{"compound": "SnGeSi14", "space_group": "R3", "method": "DFT-PBEsol", "energy of mixing from GeSi7 and SnSi7 in the R3 structure [meV/atom]": 2.404}